Crystal & Case & Functional & Remark & Mean nearest-neighbor distance of Pb [Å] & Shortest nearest-neighbor distance of Pb [Å] & Longest nearest-neighbor distance of Pb [Å] & Displacement of Pb from the lattice site [Å] & Mean nearest-neighbor distance of the replaced atom in the undoped host [Å] \\
\hline
SnO$_{2}$ (tetragonal, P42/mnm) with 6.25% Pb occupancy of the Sn site (1.7×10²¹ cm⁻³) & periodic array of neutral dopants, at the undoped r2SCAN lattice, site symmetry mmm & r2SCAN & not checked against measurements & 2.137 & 2.124 & 2.143 & 0.00 & 2.064 \\